DFT results

- Ru(0001), with a quarter layer of O in hcp hollows (2×2), band of the antisymmetric Ru-O stretch of O bonded to Al and three Ru (one mode per cell) at the reacting site after the step AlMe3 → AlMe2* + Me*, 1.0 nm² supercell: r2SCAN+rVV10 (remark: such values missed their lab check in r2SCAN+rVV10; the product may have lower forms) wave number (harmonic) 331 cm^-1, harmonic frequency of the deuterated isotopologue (D replacing H) 329 cm^-1
- bare Mo(110), band of the in-plane vibration of H bonded to three Mo (mixed with the up-and-down vibration of H bonded to three Mo; 2 modes per cell) at the reacting site after the step OH* → O* + H* (earlier: OH is adsorbed alone), 1.1 nm² cell: rev-vdW-DF2 (remark: such values missed their lab check in r2SCAN+rVV10; the product may have lower forms) intensity-weighted average harmonic wavenumber 788 cm^-1
- β-Si$_3$N$_4$(0001) functionalized with NH$_2$ at 6.0/nm² and NH at 6.0/nm², band of the antisymmetric N-H stretch of weakly hydrogen-bonded NH2 bonded to Si (one mode per cell) at the reacting site after the step N-H* + N-HfCl3* → (N)2HfCl2* + HCl (earlier: HfCl4 binds at N-H and loses Cl as HCl), 1.5 nm² supercell: rev-vdW-DF2 (remark: such values missed their lab check in r2SCAN+rVV10; the product may have lower forms) wave number (harmonic) 3532 cm^-1
- (101) surface of α-cristobalite SiO$_2$ with 4.9 Q³ silanols/nm², band of the Si-O stretch of OH bonded to Si (mixed with the bend of OH bonded to Si; motion of the slab's own bonds; the lower in wavenumber of 2 such; one mode per cell) at the reacting site before the step O-MoCl4* + N2H4 → O-MoCl3(NHNH2)* + HCl (earlier: MoCl5 binds at O-H and loses Cl as HCl), 1.6 nm² supercell: rev-vdW-DF2 (remark: such values missed their lab check in r2SCAN+rVV10) wave number (harmonic) 887 cm^-1
- alpha-germanium, $\mathrm{B_{Ge}}$–$\mathrm{F_{i}}$ center, at the measured lattice, charge 0, Cs symmetry, local vibrational mode: the highest of 4, mainly a stretch of F-B: RPBE harmonic vibrational frequency (64-site supercell, single k-point) 718 cm^-1
- (2×1)-reconstructed Si(100) surface with each dimer atom capped by a single H, band of the bend of SiH bonded to three Si (mixed with the symmetric Si-C stretch of CH3 bonded to Si; 2 modes per cell) at the reacting site after the step Si-H* + SiMe3Cl → Si-SiMe3* + HCl, 1.2 nm² supercell: r2SCAN+rVV10 (remark: the product may have lower forms) intensity-weighted average harmonic wavenumber 610 cm^-1, harmonic frequency of the deuterated isotopologue (D replacing H) 453 cm^-1
- hydroxylated monoclinic HfO2(-111), with 2.3 terminal OH and 2.3 bridging OH per nm², loss peak (mostly the O-H stretch of hydrogen-bonded OH bonded to two Hf) in the infrared difference spectrum (after less before, reacting groups only, field normal to the surface, 20 cm-1 line width) of the step O-H* + GaEt3 → O-GaEt2* + C2H6, 1.3 nm² cell: r2SCAN+rVV10 (remark: such values missed their lab check in r2SCAN+rVV10; the product may have lower forms) wave number (harmonic) 3112 cm^-1
- ZB indium monophosphide, $\mathrm{C_{P}}$–$\mathrm{P_{In}}$ center, charge -1, C3v symmetry, local vibrational mode: the 6th highest of 6, mostly of atoms other than the defect's C and P, 2-fold degenerate, in a phonon gap: r2SCAN meta-GGA (remark: its lab check passed, but had no case like this) wave number within the harmonic approximation 188 cm^-1